Calculated properties

* cubic Pd-In compound PdIn₂ (Pm-3m): r2SCAN meta-GGA bulk modulus 78 GPa